amorphous In-La oxide (In:La = 5:1) / TASK (remark: a learned potential made the glass; not checked against measurements) / mean me*: 0.310 mₑ